Relaxed structures from a DFT study of these cases:
- MoO2Cl2 adsorbed on a full inhibitor layer of octylphosphonic acid (bound by OctPO3H2 → PC8H18O3* + ½ H2; 5.9 per nm²) on bare Mo(110)
- the reaction MoO2Cl2 → MoOCl2* + O* at a full inhibitor layer of octylphosphonic acid (bound by OctPO3H2 → PC8H18O3* + ½ H2; 5.9 per nm²) on bare Mo(110)
- the reaction [C8H18O3P]* + MoO2Cl2 → Cl* + [C8H18O3P]MoO2Cl* at a full inhibitor layer of octylphosphonic acid (bound by OctPO3H2 → PC8H18O3* + ½ H2; 5.9 per nm²) on bare Mo(110)
- the reaction MoO2Cl2 → MoO2Cl* + Cl* at a full inhibitor layer of octylphosphonic acid (bound by OctPO3H2 → PC8H18O3* + ½ H2; 5.9 per nm²) on bare Mo(110)
- MoO2Cl2 adsorbed on a full inhibitor layer of octylphosphonic acid (bound by OctPO3H2 → PC8H18O3* + ½ H2; 5.9 per nm²), less one molecule per cell, on bare Mo(110)
- the reaction [C8H17O3P]H* + MoO2Cl2 → [C8H17O3P]MoOCl2(OH)* at a full inhibitor layer of octylphosphonic acid (bound by OctPO3H2 → PC8H18O3* + ½ H2; 5.9 per nm²), less one molecule per cell, on bare Mo(110)
- the reaction MoO2Cl2 → MoO2Cl2* (between the inhibitors) at a full inhibitor layer of octylphosphonic acid (bound by OctPO3H2 → PC8H18O3* + ½ H2; 5.9 per nm²), less one molecule per cell, on bare Mo(110)

They can include metastable forms and reference structures, such as a clean host or a free molecule. Learned potentials proposed many of the starting structures, and made any amorphous part.

A slab (C72Cl2H162Mo89O29P9), relaxed in r2SCAN+rVV10 with the first 44 atoms held:
363
Lattice="12.9631 0 0 -6.1003 11.8623 0 0 0 37.5" pbc="T T F"
Mo 6.482 0 6
Mo 9.15 0.539 6
Mo 11.819 1.078 6
Mo 1.525 1.618 6
Mo 4.194 2.157 6
Mo 6.863 2.696 6
Mo 9.532 3.235 6
Mo -0.762 3.774 6
Mo 1.906 4.314 6
Mo 4.575 4.853 6
Mo 7.244 5.392 6
Mo -3.05 5.931 6
Mo -0.381 6.47 6
Mo 2.288 7.01 6
Mo 4.957 7.549 6
Mo 7.625 8.088 6
Mo -2.669 8.627 6
Mo 0 9.166 6
Mo 2.669 9.706 6
Mo 5.338 10.245 6
Mo -4.957 10.784 6
Mo -2.288 11.323 6
Mo 0 0 8.223
Mo 2.669 0.539 8.223
Mo 5.338 1.078 8.223
Mo 8.007 1.618 8.223
Mo 10.676 2.157 8.223
Mo 0.381 2.696 8.223
Mo 3.05 3.235 8.223
Mo 5.719 3.774 8.223
Mo 8.388 4.314 8.223
Mo -1.906 4.853 8.223
Mo 0.763 5.392 8.223
Mo 3.431 5.931 8.223
Mo 6.1 6.47 8.223
Mo 8.769 7.01 8.223
Mo -1.525 7.549 8.223
Mo 1.144 8.088 8.223
Mo 3.813 8.627 8.223
Mo 6.482 9.166 8.223
Mo -3.813 9.706 8.223
Mo -1.144 10.245 8.223
Mo 1.525 10.784 8.223
Mo 4.194 11.323 8.223
Mo 1.524 1.616 10.449
Mo -0.76 3.766 10.439
Mo 4.562 4.85 10.443
Mo 7.246 5.376 10.423
Mo 2.283 7.004 10.444
Mo 7.632 8.096 10.446
Mo 2.67 9.723 10.437
Mo 5.351 10.245 10.446
Mo -2.289 11.327 10.45
Mo 6.489 0.004 10.462
Mo 9.156 0.544 10.473
Mo 11.819 1.079 10.457
Mo 4.189 2.154 10.455
Mo 6.851 2.686 10.473
Mo 9.52 3.223 10.46
Mo 1.912 4.322 10.479
Mo -3.04 5.939 10.462
Mo -0.381 6.473 10.452
Mo 4.955 7.555 10.456
Mo -2.667 8.619 10.455
Mo -0.011 9.162 10.463
Mo -4.962 10.78 10.479
Mo 6.085 6.46 12.496
Mo 3.821 8.641 12.532
Mo 2.658 0.586 12.649
Mo 5.307 1.065 12.618
Mo 10.687 2.186 12.63
Mo 0.374 2.666 12.616
Mo 3.015 3.293 12.584
Mo 5.698 3.786 12.607
Mo 8.395 4.28 12.587
Mo -1.946 4.873 12.554
Mo 0.758 5.398 12.604
Mo 8.771 6.989 12.584
Mo 1.136 8.091 12.563
Mo -3.795 9.684 12.589
Mo -1.108 10.201 12.581
Mo 1.508 10.833 12.611
Mo 4.223 11.323 12.603
Mo -6.064 11.794 12.594
Mo 7.996 1.621 12.673
Mo 3.443 5.982 12.731
Mo -1.523 7.55 12.744
Mo 6.466 9.144 12.743
O 6.159 7.593 14.386
O 8.173 3.237 14.526
O 3.204 4.648 14.479
O -1.849 6.087 14.457
O 3.694 7.486 14.502
O -1.219 8.869 14.597
O 6.798 10.381 14.606
O 1.727 11.734 14.627
O 5.2 0.882 14.747
O 0.262 2.306 14.737
O 1.242 8.501 14.719
O 2.694 0.903 14.781
O 10.737 2.487 14.82
O 5.762 3.802 14.801
O 0.801 5.211 14.829
O 8.689 6.573 14.788
O -3.728 9.845 14.752
O 4.208 11.385 14.755
H 5.237 5.096 15.349
P 4.979 7.327 15.341
H 10.029 3.838 15.392
H 2.24 9.231 15.425
H 11.394 0.073 15.527
H 1.427 2.698 15.538
P 7.025 3.335 15.544
P 2.081 4.727 15.527
P -3.002 6.061 15.476
H 0.084 6.316 15.54
H 7.955 7.763 15.547
P -0.059 8.49 15.532
P -5.036 9.928 15.543
H -2.621 10.423 15.514
P 2.89 11.32 15.536
P 3.947 0.651 15.602
H 6.301 1.336 15.569
P -0.974 2.136 15.623
O 5.094 5.91 15.946
O 9.869 4.606 16.016
O 11.939 0.681 16.148
O 2.714 9.877 16.068
O -2.115 11.054 16.135
O 6.832 1.944 16.197
O 1.951 3.315 16.156
O -0.211 7.076 16.152
O 7.706 8.516 16.164
H 5.313 9.305 16.636
H 1.442 0.05 16.806
H 9.4 1.406 16.832
H 7.572 5.334 16.771
H 2.698 6.697 16.753
H -2.538 7.975 16.824
H 0.302 10.497 16.772
H 4.352 2.611 16.873
H -0.514 4.083 16.912
C 4.956 8.298 16.863
C 7.21 4.34 17.026
C 2.305 5.715 17.012
C -2.884 6.962 17.038
C -0.011 9.485 17.03
C -4.991 10.903 17.049
C 9.058 0.395 17.062
C 4.01 1.604 17.119
C -0.88 3.081 17.145
H 3.903 8.424 17.114
H 6.168 4.48 17.332
H 1.271 5.896 17.324
H 9.03 7.083 17.324
H -1.053 9.579 17.342
H 6.923 11.01 17.335
H 8.017 0.503 17.373
H 2.973 1.716 17.442
H 11.045 3.211 17.465
H 6.717 7.445 17.818
H 1.839 8.758 17.913
H 4.795 11.475 17.923
H 5.853 0.809 17.954
H 0.943 2.268 17.996
H 9.011 3.582 17.963
H 4.096 4.94 17.958
H -1.103 6.147 17.973
H -3.174 10.132 17.954
C 5.683 7.679 18.067
C 7.957 3.727 18.206
C 3.036 5.074 18.188
C -2.148 6.332 18.219
C 0.796 8.91 18.196
C -4.219 10.295 18.221
C 3.753 11.632 18.209
C 4.822 0.998 18.262
C -0.094 2.443 18.29
H 5.206 6.732 18.325
H 7.544 2.739 18.427
H 2.627 4.077 18.374
H -2.595 5.362 18.45
H 3.339 10.648 18.447
H 4.397 0.03 18.543
H -0.524 1.465 18.528
H 0.397 7.929 18.466
H -4.639 9.315 18.465
H 6.062 9.584 19.011
H 1.1 10.83 19.132
H 2.176 0.337 19.189
H 10.166 1.665 19.184
H 5.213 2.912 19.164
H 8.187 5.626 19.2
H 3.214 6.949 19.242
H -1.852 8.233 19.192
H 0.269 4.326 19.265
C 5.656 8.602 19.281
C 9.795 0.665 19.442
C 7.83 4.616 19.437
C 2.874 5.926 19.442
C -2.228 7.234 19.447
C 0.729 9.834 19.407
C -4.291 11.197 19.446
C 4.816 1.932 19.463
C -0.132 3.337 19.521
H 4.616 8.786 19.582
H 8.746 0.807 19.734
H 6.767 4.731 19.69
H 1.805 6.015 19.681
H -3.28 7.38 19.728
H -0.322 9.981 19.694
H -5.342 11.334 19.736
H 3.777 2.116 19.769
H -1.178 3.508 19.81
H 7.484 7.905 20.179
H 11.633 0.004 20.343
H 2.565 9.192 20.324
H -2.453 10.532 20.342
H 6.655 1.277 20.363
H 1.687 2.641 20.434
H 9.643 3.961 20.386
H 4.677 5.254 20.399
H -0.4 6.567 20.364
C 6.435 8.047 20.47
C 10.58 0.129 20.629
C 8.583 4.082 20.645
C -1.454 6.699 20.644
C 1.51 9.315 20.606
C -3.505 10.662 20.632
C 5.603 1.408 20.651
C 0.632 2.775 20.709
C 3.614 5.375 20.651
H 6.06 7.047 20.723
H 5.241 0.409 20.922
H 0.256 1.773 20.949
H 8.22 3.077 20.891
H 3.247 4.368 20.884
H -1.819 5.698 20.903
H 1.155 8.31 20.867
H -3.866 9.659 20.891
H 4.119 10.987 20.886
H 6.722 9.946 21.444
H 2.865 0.707 21.589
H 10.836 2.037 21.592
H 5.862 3.329 21.587
H 8.798 5.994 21.606
H 3.824 7.279 21.625
H -1.201 8.613 21.593
H 1.76 11.228 21.563
H 0.887 4.673 21.69
C 6.369 8.94 21.703
C 1.419 10.219 21.828
C 10.489 1.029 21.853
C 5.518 2.323 21.863
C 0.537 3.663 21.942
C 8.462 4.982 21.866
C 3.485 6.266 21.877
C -1.543 7.606 21.863
C -3.584 11.563 21.855
H 5.32 9.064 22.002
H 9.435 1.144 22.138
H 7.403 5.082 22.138
H 2.425 6.367 22.144
H 0.366 10.329 22.12
H -4.636 11.684 22.145
H 4.464 2.44 22.15
H -0.519 3.778 22.22
H -2.596 7.72 22.152
H 8.219 8.297 22.602
H 3.273 9.595 22.716
H 12.336 0.421 22.774
H 7.369 1.73 22.781
H 10.306 4.38 22.796
H 5.32 5.646 22.81
H 0.308 6.995 22.774
H -1.732 10.952 22.76
H 2.376 3.035 22.863
C 7.167 8.419 22.892
C 11.277 0.516 23.05
C 2.222 9.709 23.016
C -2.788 11.051 23.045
C 6.311 1.825 23.059
C 1.317 3.139 23.137
C 9.247 4.482 23.07
C 4.262 5.761 23.084
C -0.747 7.107 23.061
H 6.815 7.416 23.163
H 5.982 0.812 23.322
H 8.911 3.472 23.335
H -1.086 6.101 23.337
H 1.882 8.701 23.284
H -3.121 10.037 23.301
H 4.843 11.364 23.299
H 0.975 2.127 23.385
H 3.914 4.757 23.355
H 7.421 10.338 23.823
H 3.512 1.102 23.995
H 11.475 2.424 24.017
H 6.499 3.743 24.011
H 9.45 6.404 24.003
H 4.488 7.686 24.003
H -0.523 9.036 23.978
H 2.459 11.625 23.954
H 1.531 5.044 24.106
C 7.082 9.335 24.107
C 2.15 10.613 24.239
C 3.206 0.086 24.27
C 11.155 1.408 24.278
C 6.189 2.726 24.279
C 9.128 5.395 24.283
C 4.153 6.683 24.29
C -0.843 8.03 24.269
C 1.2 4.031 24.365
H 6.031 9.448 24.395
H 2.153 0.162 24.567
H 10.098 1.49 24.558
H 5.133 2.8 24.565
H 0.143 4.126 24.639
H 8.07 5.485 24.559
H 3.097 6.79 24.565
H -1.896 8.127 24.561
H 1.109 10.699 24.572
H -4.022 8.731 25.045
H 4.042 9.972 25.076
H 0.053 0.81 25.217
H 8.068 2.18 25.215
H -1.974 4.817 25.23
H 6.005 6.085 25.242
H 1.026 7.441 25.189
H -1.009 11.362 25.166
H 3.052 3.415 25.319
C 7.885 8.842 25.302
C 3.006 10.117 25.394
C -2.06 11.461 25.444
C 11.957 0.903 25.469
C 7.004 2.227 25.46
C 9.929 4.911 25.482
C 4.947 6.197 25.493
C -0.026 7.557 25.461
C 1.99 3.518 25.561
H 7.526 7.87 25.645
H 6.691 1.217 25.738
H 9.584 3.931 25.821
H 4.589 5.224 25.837
H -0.378 6.588 25.823
H 2.639 9.162 25.775
H -2.392 10.478 25.789
H 5.507 11.782 25.791
H 1.634 2.536 25.877
H 7.82 9.539 26.14
H 3.008 10.825 26.224
H 3.99 0.285 26.292
H 11.876 1.58 26.322
H 6.889 2.867 26.337
H 9.85 5.602 26.323
H 4.876 6.895 26.329
H -0.075 8.27 26.286
H 1.91 4.194 26.415
O 0.473 10.718 27.358
Cl 8.794 1.028 28.332
O 5.529 1.188 28.406
Mo 6.756 0.04 28.552
Cl 0.578 10.941 30.599

A slab (C72Cl2H162Mo89O29P9), relaxed in r2SCAN+rVV10 with the first 44 atoms held:
363
Lattice="12.9631 0 0 -6.1003 11.8623 0 0 0 37.5" pbc="T T F"
Mo 6.482 0 6
Mo 9.15 0.539 6
Mo 11.819 1.078 6
Mo 1.525 1.618 6
Mo 4.194 2.157 6
Mo 6.863 2.696 6
Mo 9.532 3.235 6
Mo -0.762 3.774 6
Mo 1.906 4.314 6
Mo 4.575 4.853 6
Mo 7.244 5.392 6
Mo -3.05 5.931 6
Mo -0.381 6.47 6
Mo 2.288 7.01 6
Mo 4.957 7.549 6
Mo 7.625 8.088 6
Mo -2.669 8.627 6
Mo 0 9.166 6
Mo 2.669 9.706 6
Mo 5.338 10.245 6
Mo -4.957 10.784 6
Mo -2.288 11.323 6
Mo 0 0 8.223
Mo 2.669 0.539 8.223
Mo 5.338 1.078 8.223
Mo 8.007 1.618 8.223
Mo 10.676 2.157 8.223
Mo 0.381 2.696 8.223
Mo 3.05 3.235 8.223
Mo 5.719 3.774 8.223
Mo 8.388 4.314 8.223
Mo -1.906 4.853 8.223
Mo 0.763 5.392 8.223
Mo 3.431 5.931 8.223
Mo 6.1 6.47 8.223
Mo 8.769 7.01 8.223
Mo -1.525 7.549 8.223
Mo 1.144 8.088 8.223
Mo 3.813 8.627 8.223
Mo 6.482 9.166 8.223
Mo -3.813 9.706 8.223
Mo -1.144 10.245 8.223
Mo 1.525 10.784 8.223
Mo 4.194 11.323 8.223
Mo 6.496 0.001 10.448
Mo 7.248 5.385 10.439
Mo -0.395 6.468 10.443
Mo 2.29 6.993 10.423
Mo -2.673 8.621 10.445
Mo 2.676 9.714 10.447
Mo -2.286 11.34 10.437
Mo 9.146 0.536 10.48
Mo 11.818 1.081 10.451
Mo 1.532 1.62 10.46
Mo 4.2 2.162 10.471
Mo 6.863 2.695 10.458
Mo 9.531 3.233 10.451
Mo -0.767 3.773 10.456
Mo 1.895 4.304 10.473
Mo 4.566 4.843 10.459
Mo -3.045 5.938 10.481
Mo 4.968 7.557 10.461
Mo 7.627 8.091 10.453
Mo -0.002 9.173 10.456
Mo 5.34 10.237 10.456
Mo -4.967 10.781 10.466
Mo 1.13 8.076 12.495
Mo -1.135 10.256 12.534
Mo 2.653 0.592 12.612
Mo 5.365 1.077 12.606
Mo 8.044 1.548 12.597
Mo 0.352 2.68 12.619
Mo 5.732 3.802 12.628
Mo 8.381 4.282 12.619
Mo -1.943 4.912 12.585
Mo 0.741 5.405 12.61
Mo 3.44 5.901 12.586
Mo 6.066 6.493 12.553
Mo 8.765 7.012 12.607
Mo 3.816 8.605 12.584
Mo -3.816 9.709 12.567
Mo 4.213 11.302 12.59
Mo -6.062 11.818 12.584
Mo 10.666 2.203 12.651
Mo 3.032 3.249 12.656
Mo -1.513 7.598 12.731
Mo 6.486 9.166 12.744
Mo 1.515 10.761 12.744
O 1.211 9.209 14.387
O 3.218 4.855 14.52
O -1.751 6.265 14.481
O 6.158 7.702 14.457
O -1.253 9.103 14.506
O 7.946 0.137 14.611
O 2.857 1.445 14.637
O 6.792 10.481 14.599
O 0.248 2.5 14.747
O 8.265 3.913 14.742
O -3.714 10.082 14.726
O 5.345 1.126 14.756
O 10.705 2.524 14.787
O 5.775 4.093 14.82
O 0.804 5.406 14.804
O 8.808 6.828 14.831
O 3.733 8.185 14.787
O 4.284 11.469 14.754
H 0.285 6.707 15.347
P 0.032 8.94 15.343
H 5.073 5.449 15.388
H -2.707 10.811 15.426
H 11.494 0.184 15.52
P 4.028 1.042 15.537
H 6.426 1.68 15.529
H 9.427 4.315 15.54
P 2.072 4.944 15.541
P -2.874 6.344 15.529
P 5.005 7.673 15.476
H 3.004 9.383 15.547
P -5.016 10.092 15.535
P 2.977 11.548 15.547
P -1.004 2.273 15.606
H 1.357 2.942 15.564
P 7.026 3.742 15.624
H 8.081 7.922 15.551
O 0.147 7.521 15.944
O 4.915 6.216 16.012
O 11.999 0.814 16.141
O -2.229 11.457 16.065
O 6.973 2.287 16.151
O 1.892 3.549 16.19
O 9.955 4.931 16.157
O 7.782 8.682 16.162
O 2.759 10.135 16.165
H 0.365 10.915 16.643
H 1.455 0.24 16.767
H 9.456 1.669 16.813
H 4.43 2.99 16.831
H 2.616 6.941 16.773
H -2.253 8.312 16.752
H 5.46 9.583 16.832
H -0.593 4.234 16.877
H 7.483 5.691 16.912
C 0.013 9.906 16.869
C 2.256 5.945 17.026
C -2.647 7.331 17.014
C 5.117 8.568 17.041
C -4.963 11.092 17.028
C 9.123 0.659 17.056
C 4.091 1.977 17.062
C -0.935 3.227 17.125
C 7.12 4.687 17.146
H -1.04 10.027 17.123
H 8.074 0.767 17.342
H 1.214 6.083 17.333
H -3.68 7.514 17.326
H 4.066 8.685 17.326
H 6.959 11.193 17.34
H 3.051 2.082 17.377
H 10.99 3.341 17.448
H 6.083 4.813 17.469
H 1.778 9.061 17.823
H 5.933 1.198 17.913
H -3.115 10.361 17.912
H 0.908 2.439 17.964
H 8.948 3.876 17.987
H 4.059 5.187 17.958
H -0.856 6.558 17.959
H 6.896 7.747 17.974
H 4.841 11.748 17.955
C 0.742 9.289 18.071
C 9.897 0.05 18.226
C 4.893 1.356 18.205
C 3.005 5.33 18.203
C -1.915 6.691 18.19
C 5.852 7.937 18.221
C -4.158 10.517 18.195
C -0.123 2.623 18.271
C 7.913 4.051 18.287
H 0.271 8.338 18.328
H 2.594 4.341 18.422
H -2.324 5.694 18.376
H 4.481 0.373 18.45
H -0.546 1.653 18.549
H 7.485 3.074 18.529
H 5.402 6.968 18.454
H -4.56 9.537 18.467
H 3.376 10.932 18.469
H 1.114 11.193 19.019
H 2.245 0.577 19.126
H 10.195 1.952 19.197
H 5.21 3.256 19.167
H 0.26 4.535 19.183
H 3.233 7.227 19.204
H -1.737 8.566 19.242
H 6.153 9.838 19.192
H 8.281 5.935 19.258
C 0.709 10.209 19.287
C 4.842 2.256 19.433
C 2.879 6.215 19.437
C -2.077 7.543 19.444
C 5.78 8.839 19.449
C -4.223 11.443 19.404
C 9.83 0.95 19.454
C -0.134 3.553 19.477
C 7.883 4.946 19.518
H -0.332 10.391 19.584
H 8.781 1.085 19.749
H 3.795 2.399 19.732
H 1.816 6.327 19.693
H -3.146 7.632 19.683
H 4.73 8.984 19.738
H -5.272 11.587 19.695
H -1.174 3.733 19.783
H 6.839 5.116 19.813
H 2.536 9.515 20.186
H 11.673 0.283 20.34
H 6.686 1.603 20.324
H -2.381 10.81 20.318
H 1.706 2.899 20.376
H 9.708 4.255 20.42
H 4.695 5.557 20.378
H -0.273 6.876 20.403
H 7.615 8.174 20.352
C 1.485 9.654 20.477
C 10.623 0.411 20.636
C 5.634 1.726 20.616
C 3.635 5.678 20.641
C 6.563 8.303 20.64
C -3.435 10.929 20.601
C 0.654 3.026 20.666
C 8.655 4.385 20.701
C -1.335 6.996 20.654
H 1.112 8.653 20.726
H 5.279 0.723 20.879
H 0.295 2.024 20.93
H 8.284 3.381 20.941
H 3.274 4.672 20.886
H -1.701 5.989 20.889
H 6.201 7.301 20.9
H -3.786 9.925 20.868
H 4.162 11.27 20.893
H 2.903 0.987 21.542
H 1.77 11.55 21.458
H 10.894 2.316 21.6
H 5.89 3.64 21.566
H 0.911 4.942 21.615
H 3.855 7.587 21.607
H -1.135 8.905 21.621
H 6.819 10.215 21.594
H 8.907 6.283 21.683
C 1.42 10.542 21.714
C 5.549 2.632 21.835
C -3.532 11.841 21.816
C 10.548 1.308 21.863
C 0.567 3.935 21.884
C 8.563 5.271 21.935
C 3.52 6.574 21.865
C -1.464 7.89 21.879
C 6.481 9.206 21.863
H 0.372 10.661 22.02
H 1.514 0.085 22.104
H 4.497 2.743 22.128
H 2.463 6.675 22.142
H 9.497 1.424 22.159
H -0.486 4.049 22.171
H 7.507 5.38 22.219
H -2.524 7.984 22.151
H 5.43 9.316 22.161
H 3.275 9.886 22.58
H 7.406 2.036 22.739
H -1.675 11.256 22.731
H 12.406 0.707 22.765
H 2.418 3.333 22.8
H 10.411 4.661 22.849
H 5.367 5.968 22.783
H 0.379 7.285 22.802
H 8.343 8.603 22.758
C 2.229 10.015 22.891
C 11.348 0.791 23.049
C 6.35 2.128 23.025
C -2.732 11.352 23.014
C 1.36 3.431 23.081
C 9.352 4.749 23.126
C 4.311 6.072 23.064
C -0.677 7.397 23.084
C 7.289 8.703 23.051
H 1.877 9.013 23.165
H 6.024 1.113 23.285
H 1.027 2.418 23.341
H 3.975 5.063 23.331
H 6.959 7.692 23.32
H -3.057 10.34 23.287
H 4.924 11.634 23.292
H 9.022 3.731 23.367
H -1.017 6.393 23.363
H 8.601 0.069 23.816
H 3.558 1.419 23.933
H 11.532 2.694 24.027
H 6.538 4.044 23.98
H 1.56 5.347 24.03
H 4.519 7.995 23.991
H -0.459 9.332 23.99
H 7.498 10.625 23.985
H 9.532 6.652 24.105
C 2.184 10.925 24.112
C 3.255 0.406 24.224
C 6.237 3.025 24.249
C 11.226 1.673 24.284
C 1.245 4.333 24.301
C 4.201 6.986 24.276
C -0.778 8.326 24.287
C 7.189 9.612 24.268
C 9.226 5.631 24.361
H 2.2 0.485 24.515
H 5.185 3.092 24.549
H 1.148 11.027 24.458
H 10.17 1.74 24.572
H 0.189 4.416 24.585
H 8.169 5.698 24.644
H 3.147 7.077 24.563
H -1.831 8.423 24.577
H 6.138 9.695 24.567
H 4.073 10.249 24.928
H -0.961 11.714 25.144
H 0.136 1.096 25.212
H 8.129 2.472 25.156
H 3.114 3.755 25.235
H 6.073 6.419 25.208
H 1.092 7.742 25.206
H -3.891 9.05 25.182
H -1.862 5.066 25.289
C 3.048 10.432 25.263
C 7.07 2.531 25.42
C -2.016 11.804 25.41
C 12.039 1.173 25.469
C 2.055 3.842 25.492
C 10.04 5.13 25.545
C 5.015 6.508 25.469
C 0.04 7.859 25.481
C 8.016 9.133 25.451
H 6.757 1.527 25.719
H 2.662 9.499 25.677
H 11.704 0.184 25.788
H 1.718 2.856 25.82
H 4.68 5.526 25.811
H -0.312 6.891 25.846
H 7.687 8.148 25.79
H -2.341 10.824 25.766
H 9.717 4.134 25.856
H 3.087 11.163 26.071
H 4.017 0.639 26.248
H 11.952 1.845 26.325
H 6.981 3.186 26.289
H 1.974 4.523 26.341
H 4.938 7.199 26.31
H -0.008 8.574 26.303
H -5.02 9.82 26.296
H 9.947 5.795 26.406
O 0.584 11.138 27.247
Cl 9.02 1.342 28.195
Mo 7.039 0.283 28.559
Cl 5.418 1.858 28.782
O 1.038 11.224 29.963
